First-principles data

BaYMnSe$_{4}$ (space group P-1)
functional: r2SCAN+rVV10
Ba 5p PDOS per atom integrated over occupied states: 6.0
VBM-referenced center of mass of the occupied Ba 5p partial DOS: -12.73 eV
Y 4d PDOS per atom integrated over occupied states: 1.8
Mn 3d PDOS per atom integrated over occupied states: 5.4
VBM-referenced center of mass of the occupied Mn 3d partial DOS: -2.68 eV
Se 4p PDOS per atom integrated over occupied states: 4.9

Ce$_{2}$Rh$_{2}$Ga (space group C2/c)
functional: r²SCAN
Ce 5d PDOS per atom integrated over occupied states: 2.2
mean energy of the filled cerium 5d states measured from the Fermi level: -2.47 eV
Ce 4f PDOS per atom integrated over occupied states: 1.1
mean energy of the filled cerium 4f states measured from the Fermi level: -0.67 eV
Rh 4d PDOS per atom integrated over occupied states: 8.3
mean energy of the filled rhodium 4d states measured from the Fermi level: -2.72 eV

CaSc2GaO (space group P4/mmm)
functional: r²SCAN
O 2p PDOS per atom integrated over occupied states: 5.1
mean energy of the filled oxygen 2p states measured from the Fermi level: -6.72 eV

caesium trifluoromethoxide (space group P2$_{1}$/c)
functional: r²SCAN
F 2p PDOS per atom integrated over occupied states: 5.4
VBM-referenced center of mass of the occupied F 2p partial DOS: -3.80 eV

hexagonal close-packed palladium
functional: r²SCAN
Pd 4d PDOS per atom integrated over occupied states: 9.3
mean energy of the filled palladium 4d states measured from the Fermi level: -2.54 eV

Ag$_{2}$Ni$_{2}$RhO$_{6}$ (space group C2/m)
functional: r2SCAN+U
O 2p PDOS per atom integrated over occupied states: 4.9
mean energy of the filled oxygen 2p states measured from the Fermi level: -4.06 eV

KTlCu$_{2}$F$_{6}$ (space group I422)
functional: r2SCAN+U
Cu 3d PDOS per atom integrated over occupied states: 9.1
VBM-referenced center of mass of the occupied Cu 3d partial DOS: -3.49 eV
F 2p PDOS per atom integrated over occupied states: 5.7
VBM-referenced center of mass of the occupied F 2p partial DOS: -3.38 eV

YZnGa (space group P-6m2)
functional: r²SCAN
Y 4d PDOS per atom integrated over occupied states: 2.3
mean energy of the filled yttrium 4d states measured from the Fermi level: -2.10 eV
Zn 3d PDOS per atom integrated over occupied states: 9.9
mean energy of the filled zinc 3d states measured from the Fermi level: -7.47 eV
Ga 4s PDOS per atom integrated over occupied states: 1.3
mean energy of the filled gallium 4s states measured from the Fermi level: -6.71 eV

Co$_{2}$VGe (space group Fm-3m)
functional: r²SCAN
Ge 4p PDOS per atom integrated over occupied states: 3.3
mean energy of the filled germanium 4p states measured from the Fermi level: -5.08 eV

Rb$_{2}$NpIr$_{3}$O$_{12}$ (space group R-3m)
functional: r²SCAN
Ir 5d PDOS per atom integrated over occupied states: 6.2
mean energy of the filled iridium 5d states measured from the Fermi level: -4.72 eV
O 2p PDOS per atom integrated over occupied states: 4.7
mean energy of the filled oxygen 2p states measured from the Fermi level: -3.75 eV

delafossite silver ferrite (space group R-3m)
functional: r2SCAN+U
Ag 4d PDOS per atom integrated over occupied states: 9.7
VBM-referenced center of mass of the occupied Ag 4d partial DOS: -3.27 eV
Fe 3d PDOS per atom integrated over occupied states: 5.6
VBM-referenced center of mass of the occupied Fe 3d partial DOS: -6.26 eV
O 2p PDOS per atom integrated over occupied states: 5.2
VBM-referenced center of mass of the occupied O 2p partial DOS: -3.52 eV

TiMnRhIr (space group F-43m)
functional: r²SCAN
Ti 3d PDOS per atom integrated over occupied states: 2.8
mean energy of the filled titanium 3d states measured from the Fermi level: -3.07 eV
Mn 3d PDOS per atom integrated over occupied states: 5.5
mean energy of the filled manganese 3d states measured from the Fermi level: -3.16 eV
Rh 4d PDOS per atom integrated over occupied states: 8.4
mean energy of the filled rhodium 4d states measured from the Fermi level: -3.36 eV